PBEsol on rescaled r²SCAN geometries predicts that a free-standing 1.19 nm thick (001) film of PtSi in Pnma (16 atomic layers, both faces Si-terminated and cut 0.66 Å above the next Pt layer) (remark: this method missed its lab check on elements' work functions) has a work function Φ of 4.77 eV.
DFT (r2SCAN) predicts that Ge on Si's site in ZrSiO4 in I41/amd (remark: this charge state isn't settled) has a shortest Ge–O bond length, q = +1 of 1.72 Å, a distance of the Ge atom from the lattice site, charge +1 of 0.13 Å, a shortest Ge–O bond length, q = -2 of 1.92 Å and a distance of the Ge atom from the lattice site, charge -2 of 0.50 Å.
r²SCAN on r²SCAN+rVV10 geometries predicts that bulk polar orthorhombic (Pca21) ZrO2 (remark: not checked against measurements) has a relative energy with the bulk monoclinic (P21/c) phase set to zero of 50.0 meV per cation.
transition-state theory on r²SCAN+rVV10 predicts that an isolated Ag adatom at the B-type step (triangular microfacet) on Cu(111) (remark: this method missed its lab check on barriers; the prefactor is assumed, and may be tenfold off) has a k$_{ex}$,down per path (T = 25 °C) of 1.4e+07 s⁻¹, a k$_{ex}$,down per path (T = 100 °C) of 1.4e+08 s⁻¹, a k$_{ex}$,down per path (T = 250 °C) of 1.9e+09 s⁻¹ and a k$_{ex}$,down per path (T = 400 °C) of 7.9e+09 s⁻¹.
DFT-LDA gives TiO$_{2}$ (anatase, 8 f.u.) with Mg on 1 of the Ti sites and 2 H in interstitial positions (lowest arrangement found, stress-free, space group P1, the ideal anatase cell's axes a ≤ b) (remark: not checked against measurements; includes local shifts around the defects) a mean Ti polar displacement along the a axis of 0.005 Å, an average Ti polar off-centering along b of 0.027 Å, a mean polar displacement Δ_Ti along c of 0.001 Å and a P$_{ionic}$ from formal oxidation states of 3.5 μC cm⁻².
hybrid DFT (HSE06) predicts that a N vacancy defect in disilicon dinitride oxide in No. 36 (in its lowest form at each charge) (remark: not checked against measurements) has a lowest of the three principal elastic dipole components, charge -1, Fermi level pinned to the VBM (positive = lattice dilation) of -14.2 eV, an intermediate principal value of the force dipole tensor (elastic dipole, positive for dilation of the crystal) in the -1 charge state, E$_{F}$ at the valence band top of 3.4 eV and a P$_{1}$ in the -1 charge state for E$_{F}$ = E$_{v}$ (elastic dipole principal values ordered P$_{1}$ ≥ P$_{2}$ ≥ P$_{3}$, positive for dilatation of the crystal) of 8.2 eV.
PBE0-D3(BJ)//ωB97X-D3(BJ) predicts that gaseous Ru(C2H4)(CO) (name: carbonyl(ethylene)ruthenium) (remark: a ground state's spin is unsure) has a singlet–triplet splitting ΔE$_{ST}$ (triplet minus singlet, no ZPE) of 0.13 eV.
rev-vdW-DF2 gives a stack of two oppositely oriented HfS$_{2}$ monolayers halfway between the AbC AcB and AbC BaC arrangements (at -2% biaxial strain, sites lettered from the bottom, anions in capitals) (remark: not checked against measurements; sensitive to the choice of valence shells) an energy difference relative to the AbC AcB stacking configuration of 11.22 meV per unit cell and a spacing of the atomic planes bounding the van der Waals gap of 3.088 Å.
transition-state theory on RPBE with PBEsol's prefactor predicts that a single adsorbed molybdenum atom on (111)-oriented rhodium strained 1.5% in biaxial tension (remark: not checked against measurements) has a per-path rate constant for hopping in the lowest-barrier direction at 25 °C of 170000 s⁻¹, a per-path rate constant for hopping in the lowest-barrier direction at 100 °C of 5e+06 s⁻¹, a per-path rate constant for hopping in the lowest-barrier direction at 250 °C of 2.4e+08 s⁻¹ and a per-path rate constant for hopping in the lowest-barrier direction at 400 °C of 2e+09 s⁻¹.
r²SCAN+rVV10 predicts that the band of the bend of CH bonded to two C (the 4th highest in wavenumber of 7 such; 2 modes per cell) at the reacting site after the step O-H* + SiPh(OMe)3 → O-SiPh(OMe)2* + MeOH on α-cristobalite SiO$_{2}$(101) with a single-silanol density of 4.9 nm⁻² (1.6 nm² cell) (remark: not checked against measurements; the product may have lower forms) has an IR intensity per cell with the field normal to the surface of 0.0 km/mol.
DFT (PBEsol) gives a random distribution of Al on the Zr sublattice of zirconium trialuminide in No. 139 (D023 structure, 2.9 per 100 lattice sites, or 12% of the Zr sites) a ρ of 4.01 g/cm^3 and a relative volume difference from the pristine crystal with the same number of sites (uncertain by 0.5 percentage points or more) of -0.1 %.
r²SCAN+rVV10 predicts that 5-atom Pd cluster on the TiN(111) surface terminated with a monolayer of NH substituting for the next N layer (lowest heaped or upright form) (remark: an idealized termination) has a minimum Pd-Pd interatomic distance in the cluster of 2.55 Å, a nearest-neighbor distance to a surface H atom of 2.03 Å, a Bader charge transfer from the cluster to the support (positive when the cluster loses electrons) of -0.05 e, a m$_{s}$ of the cluster (Hirshfeld, net) of 1.6 μB and an adhesion energy relative to the free cluster frozen in its supported geometry (positive = bound) of 2.60 eV.
ωB97M-V//ωB97X-D3(BJ) predicts that the gas-phase reaction Si(CH3)3(N(CH3)2) + SiH(OSiH3)3 → Si(CH3)3(Si(OSiH3)3) + HN(CH3)2 (second reactant: a molecular model of a hydride; surface modeled: silica) (remark: not checked against measurements) has a reaction enthalpy ΔH$_{r}$ (298 K) of 74.0 kJ/mol, a Gibbs free energy of the products relative to the reactants at 100 °C and 1 bar of 74.5 kJ/mol, a Gibbs free energy of the products relative to the reactants at 200 °C and 1 bar of 75.0 kJ/mol, a Gibbs free energy of the products relative to the reactants at 300 °C and 1 bar of 75.6 kJ/mol and a Gibbs free energy of the products relative to the reactants at 400 °C and 1 bar of 76.3 kJ/mol.
r²SCAN-D4//ωB97X-D3(BJ) gives gas-phase dissociative attachment (e + YCl$_{2}$(NCO) → NCO⁻ + YCl$_{2}$) (remark: not checked against measurements) a reaction threshold energy from thermochemistry at 0 K of 1.87 eV.
r²SCAN+rVV10 predicts that the reaction HfCl4 → HfCl3* + Cl* at a full inhibitor layer of bis(dimethylamino)dimethylsilane (bound by SiMe2(NMe2)2 → SiC4H12N* + C2H6N*; 1.3 per nm²) on bare W(110) (1.48 nm² cell) (remark: the inhibitors move aside, over an unknown barrier) has a transition-state Bader charge of the reacting W atom of 0.06 e, a transition-state Bader charge of the reacting Hf atom of 1.99 e and a transition-state Bader charge of the reacting Cl atom of -0.66 e.
DFT (r2SCAN) predicts that an O vacancy near the interface of SiO2 on 4H-SiC(11-20) (0.0 Å into the amorphous SiO2 from interface 1, total charge 0, reaction: Si-Si + H2O → Si-OH + H-Si) (remark: one path at one site in one model; an end point may not be fully relaxed; may include a change elsewhere in the stack; only H's modes are counted; not checked against measurements) has a ΔE$_{ZPE}$‡ (forward, H) of -0.181 eV, a zero-point energy correction to the forward activation energy, with deuterium of -0.128 eV, a ZPE correction to the reverse activation energy (H) of -0.105 eV, a zero-point contribution to the barrier of the back reaction with deuterium of -0.074 eV, a ZPE correction to the reaction energy (H) of -0.076 eV and a ZPE(final state) − ZPE(initial state), D isotope of -0.054 eV.